DFT results

Q: What does HISS give for Mg on the Ga site in β-gallium oxide in C2/m (6-fold O-coordinated Ga site, mean distance 2.00 Å, total magnetic moment 1 μB for q = 0 and 0 μB for q = -1) (remark: the host also self-traps holes; this level is far from its measurements; from an extrapolated curve; such barriers missed their lab check, and real ones can be far lower)?
A: The E_b,p (classical, CC diagram, q = -1 before capture) is 0.00 eV.

Task: estimate the r²SCAN result for Ca on the Ga site adjacent to a N vacancy in GaN (gallium nitride) (total magnetic moment 0 μB for q = +2 and 1 μB for q = +1) (remark: from an extrapolated curve; such barriers missed their lab check, and real ones can be far lower).
Answer: classical barrier for electron capture at charge state +2 (configuration-coordinate diagram) 0.41 eV

Task: estimate the HISS result for Pd on the Si site in quartz (silica) in P3221 (total magnetic moment 1 μB for q = +1 and 2 μB for q = 0) (remark: the spin is unsure; a lower state was found; from an extrapolated curve; such barriers missed their lab check, and real ones can be far lower).
Answer: E_b,p (classical, CC diagram, q = 0 before capture) 0.02 eV

Task: estimate the HISS result for an In vacancy in bixbyite indium oxide (6-fold O-coordinated In site, mean distance 2.19 Å, total magnetic moment 3 μB for q = +2 and 2 μB for q = +1) (remark: the same atoms are lower as another defect; the spin is unsure; from an extrapolated curve; such barriers missed their lab check, and real ones can be far lower).
Answer: classical barrier for electron capture at charge state +2 (configuration-coordinate diagram) 0.28 eV

Task: estimate the HISS result for a Fe interstitial in β-silicon nitride (N↑ − N↓ equivalent to 2 μB at q = 0 and 3 μB at q = -1, higher-lying local minimum at q = -1) (remark: the carrier changes its orbital on the way; from an extrapolated curve; such barriers missed their lab check, and real ones can be far lower).
Answer: classical barrier for electron capture at charge state 0 (configuration-coordinate diagram) 0.23 eV

Task: estimate the HSE result for interstitial Ir in monoclinic HfO2 in P21/c (net spin 1 μB at charge 0 and 0 μB at charge -1, in a metastable form at charge 0) (remark: one charge is never the lowest (negative U); such barriers missed their lab check, and real ones can be far lower).
Answer: classical barrier for electron capture at charge state 0 (configuration-coordinate diagram) 0.33 eV and Marcus activation energy for electron capture by the defect in charge state 0 0.36 eV

Task: estimate the r²SCAN result for Hg on the Zr site in baddeleyite (zirconia) (total magnetic moment 1 μB for q = -3 and 0 μB for q = -4) (remark: one charge is never the lowest (negative U); it has rearranged away from the named sites; the host also self-traps holes; such barriers missed their lab check, and real ones can be far lower).
Answer: E_b,p (classical, CC diagram, q = -4 before capture) 1.08 eV and Marcus activation energy for hole capture by the defect in charge state -4 0.52 eV

Q: What does r²SCAN give for a S substitutional adjacent to a Sn substitutional in Si (silicon) (total magnetic moment 1 μB for q = +1 and 0 μB for q = 0) (remark: such barriers missed their lab check, and real ones can be far lower)?
A: The classical barrier for electron capture at charge state +1 (configuration-coordinate diagram) is 0.55 eV and the Marcus activation energy for electron capture by the defect in charge state +1 is 0.31 eV.

Task: estimate the HISS result for Tc on the Ga site in InGaZnO4 (IGZO) in P2/m (ordered-cation model, N↑ − N↓ equivalent to 2 μB at q = +2 and 3 μB at q = +1) (remark: a lower electronic state was found; from an extrapolated curve; such barriers missed their lab check, and real ones can be far lower).
Answer: classical barrier for electron capture at charge state +2 (configuration-coordinate diagram) 0.00 eV

Task: estimate the HISS result for Ni on the Ga site in GaAs (gallium arsenide) (total magnetic moment 2 μB for q = -1 and 1 μB for q = -2) (remark: such barriers missed their lab check, and real ones can be far lower).
Answer: classical barrier for electron capture at charge state -1 (configuration-coordinate diagram) 0.07 eV and Marcus activation energy for electron capture by the defect in charge state -1 0.05 eV

Task: estimate the DD-r²SCAN result for Y on the La site in hexagonal lanthanum oxide (total magnetic moment 0 μB for q = 0 and 1 μB for q = -1) (remark: from an extrapolated curve; such barriers missed their lab check, and real ones can be far lower).
Answer: classical barrier for electron capture at charge state 0 (configuration-coordinate diagram) 0.08 eV and Marcus activation energy for electron capture by the defect in charge state 0 0.09 eV

Q: What does HISS give for Cd on the Si site in 4H-silicon carbide (Si_h site, net magnetic moment 3 μB when the charge is +1 and 2 μB when it is 0) (remark: such barriers missed their lab check, and real ones can be far lower)?
A: The E_b,p (classical, CC diagram, q = 0 before capture) is 0.18 eV and the Marcus activation energy for hole capture by the defect in charge state 0 is 0.13 eV.

Task: estimate the HSE result for P on the O site in alpha-alumina in R-3c (total magnetic moment 0 μB for q = +7 and 1 μB for q = +6) (remark: it has rearranged away from the named sites; one charge is never the lowest (negative U); the same atoms are lower as another defect; an unsure charge correction; from an extrapolated curve; such barriers missed their lab check, and real ones can be far lower).
Answer: classical barrier for electron capture at charge state +7 (configuration-coordinate diagram) 2.22 eV

Q: What does HSE give for a vacancy of Ge next to interstitial F in zinc-blende SiGe in F-43m (an ordered alloy, net spin 2 μB at charge -1 and 1 μB at charge -2) (remark: the spin is unsure; such barriers missed their lab check, and real ones can be far lower)?
A: The classical barrier for electron capture at charge state -1 (configuration-coordinate diagram) is 0.01 eV, the Marcus activation energy for electron capture by the defect in charge state -1 is 0.01 eV and the Marcus activation energy for hole capture by the defect in charge state -2 is 1.15 eV.

Task: estimate the r²SCAN result for Mn on the Hf site in ordered Hf0.5Zr0.5O2 in Pc (total magnetic moment 2 μB for q = +1 and 3 μB for q = 0) (remark: the spin is unsure; may be a broken-symmetry spin state; the host also self-traps holes; from an extrapolated curve; such barriers missed their lab check, and real ones can be far lower).
Answer: E_b,p (classical, CC diagram, q = 0 before capture) 0.13 eV and Marcus activation energy for hole capture by the defect in charge state 0 0.14 eV